Computed values

crystal, system, method, remark, "interatomic distance d_N–N from the defect N, averaged over 3 adjacent N atoms [angstrom]"
β-Si3N4, "N_Si defect, charge 0, C1 symmetry", PBEsol at r²SCAN's lattice, further local modes may be missing, 1.434